[optB88-vdW//r2SCAN+rVV10] amorphous HfO2 with 6.7 OH per nm², reaction O-H* + HfCl4 → O-HfCl3* + HCl at a full inhibitor layer of butanoic acid (bound by nPrCOOH + OH* → C4H7O2* + H2O; 5.0 per nm²), 1.19 nm² cell (remark: not checked against measurements; a lower path may exist; from a constrained structure, not a true saddle; one patch of a glass that a learned potential made): ETS − E(separated reactants) = 2.78 eV, Ea from the adsorbed state = 3.41 eV, transition-state destabilization by the inhibitor (positive if raised), inhibited minus uninhibited surface at their respective best sites = 4.27 eV